Calculated properties

Formula; Space group; Case; Method; Remark; Result
GaAl5As3Sb3; No. 6; Be at the Al position (site 2 of 5), 1/20 substitution; DFT-r2SCAN; -; "unit-cell parameter a 7.271 Å; b-axis lattice constant 4.142 Å; c lattice constant 10.22 Å; mean distance between the dopant and its 4 nearest neighbours 2.382 Å; relative variation of the volume per atom -1.163 %"
C15 YbIr2; -; Ca at the Yb position, 1/8 substitution; DFT-r2SCAN; -; "unit-cell parameter a 7.481 Å; mean distance between the dopant and its 16 nearest neighbours 3.162 Å; relative variation of the volume per atom 0.403 %"
Cu2CdGeTe4; No. 121; Se at the Cd position, 1/4 substitution; DFT-r2SCAN; doubtful: the k-mesh, or the interpolation on it, may be too coarse; "unit-cell parameter a 6.248 Å; c lattice constant 11.84 Å"
CaCu5-type YFe5; P6/mmm; La substituting for Y, 1 in 6; DFT-r2SCAN; -; "unit-cell parameter a 5.159 Å; c lattice constant 3.934 Å; mean distance between the dopant and its 18 nearest neighbours 3.184 Å; relative variation of the volume per atom 1.104 %"
InAlPAs; No. 24; -; DFT-r2SCAN; -; "unit-cell parameter a 5.789 Å; b-axis lattice constant 5.794 Å; c lattice constant 11.52 Å"
FeCo2Ni; No. 156; -; DFT-r2SCAN; -; "unit-cell parameter a 2.480 Å; c lattice constant 24.60 Å"
LiBC; No. 194; Zn at the B position, 1/18 substitution; DFT-r2SCAN; -; "unit-cell parameter a 2.775 Å; c lattice constant 7.034 Å; mean distance between the dopant and its 3 nearest neighbours 1.844 Å; relative variation of the volume per atom 3.191 %"
YZr3Cu2; P4mm; -; DFT-r2SCAN; -; "unit-cell parameter a 3.268 Å; c lattice constant 11.49 Å; density 6.628 g/cm^3; mean NN distance 2.870 Å; average distance between Y and its 13 nearest neighbours 3.265 Å"
ordered WSe1.5Te0.5; No. 187; -; r²SCAN+rVV10; -; "unit-cell parameter a 3.354 Å; c lattice constant 26.86 Å"
Y2CSe; No. 194; N at the C position, 1/8 substitution; DFT-r2SCAN; -; "unit-cell parameter a 3.752 Å; c lattice constant 13.22 Å; mean distance between the dopant and its 6 nearest neighbours 2.544 Å; relative variation of the volume per atom -0.968 %"
HfPd2Te6; P-3m1; I substituting for Te (site 2 of 3), 1 in 24; r²SCAN+D3(BJ); -; "unit-cell parameter a 4.013 Å; c lattice constant 17.62 Å; mean distance between the dopant and its 3 nearest neighbours 2.856 Å; relative variation of the volume per atom 1.278 %"
RbCuCl3; No. 15; -; DFT-r2SCAN; -; "unit-cell parameter a 12.11 Å; b-axis lattice constant 6.941 Å; c lattice constant 12.37 Å"